Crystal & Symmetry & Case & Functional & Remark & Result \\
\hline
gas-phase dissociation SiHEt3 → SiHEt2 + C2H5 & - & - & ωB97M-V//ωB97X-D3(BJ) & not checked against measurements & 0 K bond dissociation energy 3.77 eV \\
LiCu2Ge & No. 225 & relaxed using the r2SCAN functional & r²SCAN + Boltzmann transport with a constant relaxation time & this method missed its lab check on Hall coefficients for a constant mean free path & ordinary RH (295 K, B → 0) 1.31 ×10⁻¹⁰ m³/C \\